DFT results

PuIn3 [Pm-3m], (111) slab, PuIn3 termination above PuIn3
functional: DFT-r2SCAN
isotropic surface stress f (tensile positive): 0.6 N/m

YSc2In3Se6 [C2/m], (131) slab, 2 Se termination above YSc2In3Se2
functional: r2SCAN+rVV10
isotropic surface stress f (tensile positive): 0.4 N/m